Computed values

Task: estimate the DFT (PBEsol) result for K$_{2}$SnGeCl$_{6}$ (Pm) (under biaxial strain of +1.5% in the (100) plane, other dimensions fixed) (remark: doubtful).
Answer: hole effective mass m$_{h}$* harmonically averaged over directions 0.685 mₑ

Task: estimate the DFT (PBE) result for Pb$_{2}$Si$_{3}$C$_{5}$ (P3m1) (remark: doubtful: the gap is so narrow that the bands may be inverted).
Answer: hole effective mass m$_{h}$* harmonically averaged over directions 0.244 mₑ

Task: estimate the DFT (PBEsol) result for zinc metastannate (C2/m) (remark: doubtful).
Answer: hole effective mass m$_{h}$* harmonically averaged over directions 2.945 mₑ

Q: What does DFT-LDA give for Ga<sub>2</sub>AlInS<sub>6</sub> (Cm, No. 8) (remark: doubtful)?
A: The hole effective mass m$_{h}$* harmonically averaged over directions is 1.416 mₑ.